TiRuO3 in P21/m, (100) surface, 10.4 Å film
functional: PBEsol+U
electron affinity: 5.20 eV

Pb2RuBiO6, (001) film, about 8 Å thick (on the ordered crystal's own axes), with Sr for the outermost Pb
functional: HISS
electron affinity: 1.99 eV

La<sub>3</sub>NOS<sub>2</sub> (1 0 0) in C2/m, monoclinic, film thickness 7.8 Å
functional: N12
electron affinity: 2.34 eV

Bi<sub>3</sub>AsSe<sub>3</sub> (0 1 0) in P2<sub>1</sub>/m, monoclinic, film thickness 10.5 Å
functional: LDA
electron affinity: 4.47 eV

GeO<sub>2</sub>, thin (001)-oriented layer, ~10 Å thick, outermost O replaced by Se
functional: HSE06
electron affinity: 4.20 eV

Zn<sub>2</sub>HgS<sub>2</sub>Se (11-20) in R3m, rhombohedral, film thickness 7.9 Å
functional: PBEsol
electron affinity: 4.22 eV

Ba2Zn2O2SeTe in P3m1, (11-20) surface, 4.2 Å film
functional: HSE06
electron affinity: 1.55 eV

AgOF, thin (010)-oriented layer, film thickness ~10 Å, plane indexed on the ordered lattice, Au replacing the outermost Ag atoms
functional: HSE06
electron affinity: 6.06 eV

Ga<sub>2</sub>SeTe<sub>2</sub> (0 1 0) in Cc, monoclinic, film thickness 7.0 Å
functional: r2SCAN
electron affinity: 3.90 eV

SnSSe, V<sub>Sn</sub><sup>0</sup> defect (next to 4 S and 2 Se) in a sheet, 24-atom simulation cell
functional: LDA
electron affinity: 5.49 eV

PtS<sub>2</sub>, Fe<sub>Pt</sub> defect in a sheet, Fe doping level: 8.33%
functional: HSE06
remark: doubtful
electron affinity: 5.00 eV

In<sub>2</sub>Sb<sub>4</sub>Se<sub>4</sub>Te<sub>5</sub>, two-dimensional structure
functional: HSE06
remark: doubtful
electron affinity: 4.71 eV

InGa4PAs4 in Imm2, (010) surface, 8.1 Å film
functional: PBEsol+D3
electron affinity: 3.92 eV

ZnMgSe<sub>2</sub> (1 0 0) in Pmn2<sub>1</sub>, orthorhombic, film thickness 4.1 Å
functional: r2SCAN+D3(BJ)
electron affinity: 3.09 eV

Pb4SnSe5 in Immm, (100) surface, 4.3 Å film
functional: PBEsol
electron affinity: 3.35 eV

InZnCsCl<sub>6</sub> (11-20) in P312, trigonal, film thickness 12.9 Å
functional: LDA
electron affinity: 4.17 eV